First-principles data

1. orthorhombic AlInPSb (Pmm2, no. 25), neutral vacancy on the In sublattice (V_In) (site 1 of 3), 24-atom supercell, referenced to the pure elements: DFT-HSE06 (remark: doubtful: it includes the strain energy of another functional's geometry) formation energy 1.94 eV
2. Hf2Zr5NbN8 (P2/m), neutral N vacancy (next to 2 Hf and 4 Zr), 32-atom cell, from the pure elements: DFT-PBEsol (remark: doubtful) formation energy 3.44 eV
3. Cs2ThCl6 (P-3m1), neutral Cl vacancy, 27-atom cell, from the pure elements: PET-OMat-S (machine-learned potential) formation energy 4.07 eV
4. cubic yttrium scandium nitride (YSc7N8) (Fm-3m, no. 225), neutral vacancy on the N sublattice (V_N) (next to 6 Sc), 32-atom supercell, referenced to the pure elements: DFT-r2SCAN (remark: doubtful) formation energy 3.83 eV